{"compound": "Ru(0001) surface covered by disordered RuO2 with 3.8 OH/nm² (Ru native-oxide model)", "system": "reaction [C6H5N]H* + Hf(NMe2)4 → [C6H5N]Hf(NMe2)3* + HNMe2 (Hf(NMe2)4 = tetrakis(dimethylamido)hafnium) at a full inhibitor layer of aniline (bound by aniline + OH* → C6H6N* + H2O; 3.8 per nm²), less one molecule per cell,, 1.57 nm² cell", "method": "r2SCAN+rVV10", "remark": "not checked against measurements; its electronic state is in doubt; one patch of a glass that a learned potential made", "transition-state energy relative to the separated reactants [eV]": -0.36, "activation barrier relative to the adsorbed state [eV]": 0.66, "final-state energy with products adsorbed, relative to reactants at infinite separation [eV]": -1.56, "overall energy change of reaction from isolated reactants to isolated products [eV]": -1.35}
{"compound": "a-TiO2 with a surface OH coverage of 4.1 per nm²", "system": "reaction MoCl5 → MoCl4* + Cl* at a full inhibitor layer of (dimethylamino)trimethylsilane (bound by SiMe3(NMe2) + H* → SiC3H9* + C2H7N; 3.4 per nm²), 1.46 nm² cell", "method": "HSE06-D3(BJ)//r2SCAN+rVV10", "remark": "not checked against measurements; from a constrained structure, not a true saddle; one patch of a glass that a learned potential made; the top may be a constrained point on the way into the layer", "transition-state energy relative to the separated reactants [eV]": -0.12, "inhibitor-induced shift in transition-state energy (inhibited minus uninhibited surface, each at its best site) [eV]": 1.45}
{"compound": "W(110) (clean surface)", "system": "reaction Mo(MeCp)(CO)2(NO) → Mo(MeCp)(CO)(NO)* + CO* (Mo(MeCp)(CO)2(NO) = dicarbonyl(methylcyclopentadienyl)(nitrosyl)molybdenum) at a full inhibitor layer of acetylacetone (enol) (bound by Hacac → C5H7O2* + ½ H2; 2.7 per nm²), 1.48 nm² cell", "method": "rev-vdW-DF2//r2SCAN+rVV10", "remark": "not checked against measurements; the top may be a constrained point on the way into the layer", "transition-state energy relative to the separated reactants [eV]": 1.96, "inhibitor-induced shift in transition-state energy (inhibited minus uninhibited surface, each at its best site) [eV]": 7.75}
{"compound": "hydroxylated monoclinic ZrO2(-111), with 4.5 bridging OH per nm²", "system": "reaction O-H* + Ru(EtCp)2 → O-Ru(EtCp)* + EtCpH (Ru(EtCp)2 = bis(ethylcyclopentadienyl)ruthenium) at a full inhibitor layer of butanethiol (bound by BuSH + OH* → C4H9S* + H2O; 3.0 per nm²), 1.33 nm² cell", "method": "optB88-vdW//r2SCAN+rVV10", "remark": "not checked against measurements; from a constrained structure, not a true saddle", "transition-state energy relative to the separated reactants [eV]": 2.45, "activation barrier relative to the adsorbed state [eV]": 3.56, "inhibitor-induced shift in transition-state energy (inhibited minus uninhibited surface, each at its best site) [eV]": 1.92}
{"compound": "Cu(111) (clean surface)", "system": "reaction [C2H3O2]* + Hf(NMe2)4 → NMe2* + [C2H3O2]Hf(NMe2)3* (Hf(NMe2)4 = tetrakis(dimethylamido)hafnium) at a full inhibitor layer of acetic acid (bound by AcOH → C2H3O2* + ½ H2; 6.7 per nm²), less one molecule per cell,, 1.48 nm² cell", "method": "r2SCAN+rVV10", "remark": "not checked against measurements; the top may be a constrained point on the way into the layer", "transition-state energy relative to the separated reactants [eV]": -0.32}
{"compound": "TiN (100), bare", "system": "reaction MoO2Cl2 → MoO2Cl2* (between the inhibitors) at a full inhibitor layer of benzotriazole (bound by benzotriazole → C6H4N3* + ½ H2; 5.0 per nm²), less one molecule per cell,, 1.78 nm² cell", "method": "optB88-vdW//r2SCAN+rVV10", "remark": "not checked against measurements; the top may be a constrained point on the way into the layer", "transition-state energy relative to the separated reactants [eV]": 0.58}
{"compound": "amorphous Si3N4 with 4.3 NH2 and 4.3 NH per nm²", "system": "reaction [C4H11O3Si]* + Mo(CO)6 → [C4H11O3Si]Mo(CO)5* + CO at a full inhibitor layer of butyltrihydroxysilane (bound by Si(nBu)(OH)3 + NH2* → SiC4H11O3* + NH3; 3.4 per nm²), 1.16 nm² cell", "method": "optB88-vdW//r2SCAN+rVV10", "remark": "not checked against measurements; from a constrained structure, not a true saddle; its edge-sharing tetrahedra may be unusually reactive; one patch of a glass that a learned potential made; the slab has a lower form", "transition-state energy relative to the separated reactants [eV]": 1.04, "activation barrier relative to the adsorbed state [eV]": 1.73}
{"compound": "a-Al2O3 with a surface OH coverage of 7.2 per nm²", "system": "reaction [C8H17S]* + Mo(CO)6 → [C8H17S]Mo(CO)5* + CO at a full inhibitor layer of 1-octanethiol (bound by OctSH + OH* → C8H17S* + H2O; 4.5 per nm²), less one molecule per cell,, 1.11 nm² cell", "method": "rev-vdW-DF2//r2SCAN+rVV10", "remark": "not checked against measurements; an unconfirmed saddle; one patch of a glass that a learned potential made; the slab has a lower form", "transition-state energy relative to the separated reactants [eV]": 2.23, "activation barrier relative to the adsorbed state [eV]": 2.62}
{"compound": "amorphous SiO2 with 4.1 OH per nm²", "system": "reaction O-H* + MoO2Cl2 → O-MoO2Cl* + HCl at a full inhibitor layer of benzotriazole (bound by benzotriazole + OH* → C6H4N3* + H2O; 2.1 per nm²), 1.45 nm² cell", "method": "HSE06-D3(BJ)//r2SCAN+rVV10", "remark": "not checked against measurements; one patch of a glass that a learned potential made; the slab has a lower form", "transition-state energy relative to the separated reactants [eV]": 0.20, "activation barrier relative to the adsorbed state [eV]": 1.41, "final-state energy with products adsorbed, relative to reactants at infinite separation [eV]": -0.26, "overall energy change of reaction from isolated reactants to isolated products [eV]": 0.17}
{"compound": "amorphous Na2Si2O5 network", "system": "reaction Na-O + H2O → Na-OH + H-O of one molecule with one Na-O bond, at one 2.2 Å bond picked for a low transition state and for a low product, with the attacked Na bonded to 3 O, and the leaving O to 1 Si and 2 Na at angles of 87° and 145° to the bond", "method": "PBE0-D3(BJ) on r2SCAN+rVV10 geometries", "remark": "barely checked against measurements; a learned potential made the glass; other bonds change too; probably about 0.2 eV too low, to judge by coupled cluster on molecules; the search is unsure in glasses with a metal; the product is barely a minimum", "ΔE‡ (relative to the separated gas molecule and glass) [eV]": -0.95, "E_act with respect to the molecule's most favorable state next to the bond [eV]": 0.28}
{"compound": "a-HfO2 with a surface OH coverage of 6.7 per nm²", "system": "reaction O-H* + HfCp(NMe2)3 → O-Hf(C5H5)(NMe2)2* + HNMe2 (HfCp(NMe2)3 = (cyclopentadienyl)tris(dimethylamido)hafnium) at a full inhibitor layer of 1,3-dimethylimidazol-2-ylidene (bound by IMe + H* → C5H9N2*; 0.8 per nm²), 1.19 nm² cell", "method": "optB88-vdW//r2SCAN+rVV10", "remark": "not checked against measurements; one patch of a glass that a learned potential made; the top may be a constrained point on the way into the layer", "transition-state energy relative to the separated reactants [eV]": -1.06, "inhibitor-induced shift in transition-state energy (inhibited minus uninhibited surface, each at its best site) [eV]": 0.68}
{"compound": "amorphous SiOCN with 11 at.% H (Si40O40N18C10H14 model)", "system": "reaction Si-O + NH3 → Si-NH2 + H-O of one molecule with one Si-O bond, at one 1.65 Å bond picked for a low transition state and for a low product, with the attacked Si bonded to 2 O and 2 N, and the leaving O to 2 Si at an angle of 134° to the bond", "method": "r2SCAN+rVV10", "remark": "barely checked against measurements; the glass is a bond-switching model; probably about 0.2 eV too low, to judge by coupled cluster on molecules", "ΔE‡ (relative to the separated gas molecule and glass) [eV]": 0.25, "E_act with respect to the molecule's most favorable state next to the bond [eV]": 0.91}
{"compound": "hydrogenated amorphous silicon carbonitride (SiCN:H) with 39% H (modelled as Si36N22C28H54)", "system": "reaction Si-N + NH3 → Si-NH2 + H-N of one molecule with one Si-N bond, at one 1.72 Å bond picked as typical, with the attacked Si bonded to 2 N and 2 C, and the leaving N to 3 Si at angles of 113° and 121° to the bond", "method": "PBE0-D3(BJ) on r2SCAN+rVV10 geometries", "remark": "barely checked against measurements; the glass is a bond-switching model; probably about 0.2 eV too low, to judge by coupled cluster on molecules; the attacked bond doesn't fully break; a higher saddle may lie on the way", "ΔE‡ (relative to the separated gas molecule and glass) [eV]": 2.17, "E_act with respect to the molecule's most favorable state next to the bond [eV]": 2.58}
{"compound": "bare Mo(110)", "system": "reaction [C4H9S]* + Mo(NtBu)2(NMe2)2 → NMe2* + [C4H9S]Mo(NtBu)2(NMe2) (Mo(NtBu)2(NMe2)2 = bis(tert-butylimido)bis(dimethylamido)molybdenum) at a full inhibitor layer of butanethiol (bound by BuSH → C4H9S* + ½ H2; 5.9 per nm²), 1.54 nm² cell", "method": "optB88-vdW//r2SCAN+rVV10", "remark": "not checked against measurements; a surface atom is drawn up, over an unknown barrier; an inhibitor lifts off the surface, over an unknown barrier; from a constrained structure, not a true saddle", "transition-state energy relative to the separated reactants [eV]": 7.44, "activation barrier relative to the adsorbed state [eV]": 8.35}
{"compound": "Ru(0001) (clean surface)", "system": "reaction HfCl4 → HfCl3* + Cl* at a full inhibitor layer of ethanol (bound by EtOH → C2H5O* + ½ H2; 5.7 per nm²), less one molecule per cell,, 1.57 nm² cell", "method": "optB88-vdW//r2SCAN+rVV10", "remark": "not checked against measurements; a higher saddle may lie on the way; an unconfirmed saddle; the inhibitors move aside, over an unknown barrier", "transition-state energy relative to the separated reactants [eV]": -2.43, "inhibitor-induced shift in transition-state energy (inhibited minus uninhibited surface, each at its best site) [eV]": -0.18}
{"compound": "amorphous Ta2O5 with 4.7 OH per nm²", "system": "reaction [C5H7O2]* + HfCl4 → Cl* + [C5H7O2]HfCl3* at a full inhibitor layer of acetylacetone (enol) (bound by Hacac + OH* → C5H7O2* + H2O; 3.1 per nm²), less one molecule per cell,, 1.27 nm² cell", "method": "HSE06-D3(BJ)//r2SCAN+rVV10", "remark": "not checked against measurements; a higher saddle may lie on the way; from a constrained structure, not a true saddle; one patch of a glass that a learned potential made; the slab has a lower form", "transition-state energy relative to the separated reactants [eV]": -1.05, "activation barrier relative to the adsorbed state [eV]": 1.68}
{"compound": "amorphous MoO3 with 4.1 OH per nm² (a model of molybdenum's native oxide)", "system": "reaction O-H* + Hf(NMe2)4 → O-Hf(NMe2)3* + HNMe2 (Hf(NMe2)4 = tetrakis(dimethylamido)hafnium) at a full inhibitor layer of ethanol (bound by EtOH + OH* → C2H5O* + H2O; 3.4 per nm²), 1.46 nm² cell", "method": "HSE06-D3(BJ)//r2SCAN+rVV10", "remark": "not checked against measurements; from a constrained structure, not a true saddle; its electronic state is in doubt; may be too low, as electrons probably enter the slab's coarsely sampled conduction band; one patch of a glass that a learned potential made", "transition-state energy relative to the separated reactants [eV]": -0.84, "activation barrier relative to the adsorbed state [eV]": 0.87}
{"compound": "PSG with a 1:8 P:Si atomic ratio (modeled as Si32P4O74)", "system": "reaction P-O + H2 → P-H + H-O of one molecule with one P-O bond, at one 1.59 Å bond picked as typical, with the attacked P bonded to 4 O, and the leaving O to 2 P at an angle of 133° to the bond", "method": "rev-vdW-DF2 on r2SCAN+rVV10 geometries", "remark": "barely checked against measurements; the glass is a bond-switching model; probably about 0.2 eV too low, to judge by coupled cluster on molecules; the highest of 2 saddles; the H passes by way of another atom; a higher saddle may lie on the way", "ΔE‡ (relative to the separated gas molecule and glass) [eV]": 2.31, "E_act with respect to the molecule's most favorable state next to the bond [eV]": 2.38}
{"compound": "NiSi(010) (bare, space group Pnma, shortest axis b)", "system": "reaction Ru(tmm)(CO)3 → Ru(tmm)(CO)2* + CO* (with further changes of bonds; Ru(tmm)(CO)3 = tricarbonyl(trimethylenemethane)ruthenium), 1.13 nm² cell", "method": "r2SCAN+rVV10", "remark": "this method missed its lab check on barriers; the slab has a lower form", "transition-state energy relative to the separated reactants [eV]": -1.48}
{"compound": "clean (111) surface of Pt", "system": "reaction RuO4 → RuO3* + O* (dissociative adsorption), 1.07 nm² cell", "method": "rev-vdW-DF2//r2SCAN+rVV10", "remark": "r2SCAN+rVV10 missed its lab check on barriers; its electronic state is in doubt", "transition-state energy relative to the separated reactants [eV]": -1.13, "reverse barrier height Eb,rev [eV]": 0.50}
{"compound": "bare Co(0001)", "system": "reaction Ru(EtCp)2 → Ru(EtCp)* + EtCp* (Ru(EtCp)2 = bis(ethylcyclopentadienyl)ruthenium) at a full inhibitor layer of acetic acid (bound by AcOH → C2H3O2* + ½ H2; 6.8 per nm²), less one molecule per cell,, 1.47 nm² cell", "method": "optB88-vdW//r2SCAN+rVV10", "remark": "not checked against measurements; from a constrained structure, not a true saddle; the inhibitors move aside, over an unknown barrier", "transition-state energy relative to the separated reactants [eV]": 3.59, "activation barrier relative to the adsorbed state [eV]": 4.69, "inhibitor-induced shift in transition-state energy (inhibited minus uninhibited surface, each at its best site) [eV]": 4.04}
{"compound": "Si(100)-(2×1), with one H on each dimer atom, carrying the product of Si-H* + RuCpEt(CO)2 → Si-RuEt(CO)2* + CpH", "system": "reaction RuEt(CO)2* + H2 → RuH(CO)2* + C2H6 (with further changes of bonds), 1.18 nm² cell", "method": "HSE06-D3(BJ)//r2SCAN+rVV10", "remark": "not checked against measurements; a lower path may exist", "transition-state energy relative to the separated reactants [eV]": -0.05}
{"compound": "methyl-terminated OSG (SiCOH) with Me/Si = 1.0 (Si22C22O33H66 cell)", "system": "reaction Si-O + NH3 → Si-NH2 + H-O of one molecule with one Si-O bond, mean over 3 typical bonds", "method": "r2SCAN+rVV10", "remark": "barely checked against measurements; the glass is a bond-switching model; probably about 0.2 eV too low, to judge by coupled cluster on molecules", "ΔE‡ (relative to the separated gas molecule and glass) [eV]": 1.52, "E_act with respect to the molecule's most favorable state next to the bond [eV]": 1.66}
{"compound": "organosilicate glass (SiCOH) with two methyl groups to three Si (modelled as Si27C18O45H54)", "system": "reaction Si-O + HF → Si-F + H-O of one molecule with one Si-O bond, lowest found in a search over such bonds", "method": "r2SCAN on r2SCAN+rVV10 geometries", "remark": "barely checked against measurements; the glass is a bond-switching model; probably about 0.2 eV too low, to judge by coupled cluster on molecules", "ΔE‡ (relative to the separated gas molecule and glass) [eV]": 0.69}